formula & case & theory & remark & result \\
\hline
solid Ni(C14H23)2 (C14H23 has SMILES CC(C)c1cc(C(C)C)c(C(C)C)[cH-]1) & molecular solid, P-1, 1 f.u. per primitive cell & PBE0-D4//rev-vdW-DF2 & the same calculation in rev-vdW-DF2 missed its lab check on differences between like compounds & E$_{sub}$ (no ZPE or thermal corrections) 116.4 kJ mol⁻¹; molar enthalpy of sublimation at T = 298 K 113.4 kJ mol⁻¹; D4 dispersion contribution to the static sublimation energy 147.4 kJ mol⁻¹ \\
hydroxylated monoclinic ZrO2(-111), with 2.3 terminal OH, 2.3 bridging OH and 2.3 H2O per nm² & reaction O-H* + SiMe3(NMe2) → O-SiMe3* + HNMe2 (first ligand exchange), cell area 1.33 nm² & HSE06-D3(BJ)//r²SCAN+rVV10 & r2SCAN+rVV10 missed its lab check on barriers & activation energy from the adsorbed state 0.63 eV; TS energy relative to isolated reactants -0.30 eV; reverse activation barrier E$_a$,r with respect to the adsorbed products 1.14 eV; effective barrier with desorption included (largest climb from any state to a later one along the reaction path) 0.63 eV \\